Simulation summary

[r²SCAN] CGeHf₃N in P3̄m1, #164: reflectance (450 nm) = 53 %, reflectance (550 nm) = 59 %, reflectance (633 nm) = 58 %, reflectance (650 nm) = 58 %
[r²SCAN] N₆Sc₂YZr₃ in C2/m, #12: reflectance (450 nm) = 10 %, reflectance (550 nm) = 57 %, reflectance (633 nm) = 83 %, reflectance (650 nm) = 85 %
[r²SCAN] Ir₂Lu₅ in C2/c, #15: reflectance (450 nm) = 44 %, reflectance (550 nm) = 45 %, reflectance (633 nm) = 48 %, reflectance (650 nm) = 49 %
[r²SCAN] Ca₂GaZn in P4/mmm, #123: reflectance (450 nm) = 62 %, reflectance (550 nm) = 51 %, reflectance (633 nm) = 58 %, reflectance (650 nm) = 60 %
[r²SCAN] Co2RuInC in P4/mmm: reflectance (450 nm) = 41 %, reflectance (550 nm) = 50 %, reflectance (633 nm) = 54 %, reflectance (650 nm) = 54 %
[r²SCAN] Nb12PtZn3 in Pmmm: reflectance (450 nm) = 62 %, reflectance (550 nm) = 62 %, reflectance (633 nm) = 64 %, reflectance (650 nm) = 64 %
[r²SCAN] Mg₅Ni₂Y₄ in P2/m, #10: reflectance (450 nm) = 52 %, reflectance (550 nm) = 55 %, reflectance (633 nm) = 60 %, reflectance (650 nm) = 62 %
[r²SCAN] CaCoZn2Ga in P4/mmm: reflectance (450 nm) = 48 %, reflectance (550 nm) = 51 %, reflectance (633 nm) = 51 %, reflectance (650 nm) = 51 %
[r²SCAN] Ca₂Pd₂Si in C2/c, #15: reflectance (450 nm) = 52 %, reflectance (550 nm) = 60 %, reflectance (633 nm) = 61 %, reflectance (650 nm) = 61 %
[r²SCAN] AlIrLa in Pbcm, #57: reflectance (450 nm) = 48 %, reflectance (550 nm) = 56 %, reflectance (633 nm) = 54 %, reflectance (650 nm) = 54 %
[r²SCAN] Ag₄BiIn in F4̄3m, #216: reflectance (450 nm) = 68 %, reflectance (550 nm) = 63 %, reflectance (633 nm) = 61 %, reflectance (650 nm) = 61 %
[r²SCAN] AgNiPd in P4/nmm, #129: reflectance (450 nm) = 61 %, reflectance (550 nm) = 64 %, reflectance (633 nm) = 65 %, reflectance (650 nm) = 66 %
[r²SCAN] Au₅Ba₆Bi in Immm, #71: reflectance (450 nm) = 33 %, reflectance (550 nm) = 45 %, reflectance (633 nm) = 47 %, reflectance (650 nm) = 48 %
[r²SCAN] BaYAu in P4/nmm: reflectance (450 nm) = 48 %, reflectance (550 nm) = 45 %, reflectance (633 nm) = 50 %, reflectance (650 nm) = 53 %
[r²SCAN] FeNi3Pt4 in I4/mmm: reflectance (450 nm) = 68 %, reflectance (550 nm) = 66 %, reflectance (633 nm) = 66 %, reflectance (650 nm) = 66 %
[r²SCAN] BaAlV2O8 in P-3m1: reflectance (450 nm) = 11 %, reflectance (550 nm) = 10 %, reflectance (633 nm) = 8 %, reflectance (650 nm) = 8 %
[r²SCAN] HoInPt₂ in P6₃/mmc, #194: reflectance (450 nm) = 45 %, reflectance (550 nm) = 49 %, reflectance (633 nm) = 56 %, reflectance (650 nm) = 57 %
[r²SCAN+rVV10] Ba₂La₃S₆ in C2/m, #12: reflectance (450 nm) = 16 %, reflectance (550 nm) = 12 %, reflectance (633 nm) = 13 %, reflectance (650 nm) = 13 %
[r²SCAN] Pt5SnSi in P4/mmm: reflectance (450 nm) = 58 %, reflectance (550 nm) = 57 %, reflectance (633 nm) = 61 %, reflectance (650 nm) = 62 %
[r²SCAN+rVV10] Ge₃RhTe₄Y₈ in R3̄m, #166: reflectance (450 nm) = 38 %, reflectance (550 nm) = 36 %, reflectance (633 nm) = 40 %, reflectance (650 nm) = 40 %
[r²SCAN] IrMn₂Ru in P4/mmm, #123: reflectance (450 nm) = 68 %, reflectance (550 nm) = 65 %, reflectance (633 nm) = 62 %, reflectance (650 nm) = 62 %
[r²SCAN] Sc2PtCu in Fm-3m: reflectance (450 nm) = 22 %, reflectance (550 nm) = 35 %, reflectance (633 nm) = 49 %, reflectance (650 nm) = 53 %
[r²SCAN] As₂LaRu₂ in I4/mmm, #139: reflectance (450 nm) = 45 %, reflectance (550 nm) = 48 %, reflectance (633 nm) = 44 %, reflectance (650 nm) = 45 %
[r²SCAN] GeNb₃ in I4̄, #82: reflectance (450 nm) = 53 %, reflectance (550 nm) = 55 %, reflectance (633 nm) = 57 %, reflectance (650 nm) = 58 %
[r²SCAN] C₂SiSnV₄ in P6̄m2, #187: reflectance (450 nm) = 45 %, reflectance (550 nm) = 51 %, reflectance (633 nm) = 51 %, reflectance (650 nm) = 51 %
[r²SCAN] Cu₂In₂NiPtZr₂ in P4̄m2, #115: reflectance (450 nm) = 45 %, reflectance (550 nm) = 43 %, reflectance (633 nm) = 46 %, reflectance (650 nm) = 47 %
[r²SCAN] GeNb₂Ni₂Si in Pmc2₁, #26: reflectance (450 nm) = 50 %, reflectance (550 nm) = 52 %, reflectance (633 nm) = 51 %, reflectance (650 nm) = 51 %
[r²SCAN] Ba2MgZn4Ge3 in P-4m2: reflectance (450 nm) = 51 %, reflectance (550 nm) = 52 %, reflectance (633 nm) = 51 %, reflectance (650 nm) = 52 %
[r²SCAN] Ag₂CoLa₃ in Cmmm, #65: reflectance (450 nm) = 55 %, reflectance (550 nm) = 58 %, reflectance (633 nm) = 61 %, reflectance (650 nm) = 61 %
[r²SCAN] CuPSn in P6̄m2, #187: reflectance (450 nm) = 63 %, reflectance (550 nm) = 65 %, reflectance (633 nm) = 66 %, reflectance (650 nm) = 66 %
[r²SCAN] Ga₂MnTi in P4/mmm, #123: reflectance (450 nm) = 45 %, reflectance (550 nm) = 47 %, reflectance (633 nm) = 50 %, reflectance (650 nm) = 50 %
[r²SCAN] CeLiNi₄ in F4̄3m, #216: reflectance (450 nm) = 52 %, reflectance (550 nm) = 57 %, reflectance (633 nm) = 62 %, reflectance (650 nm) = 62 %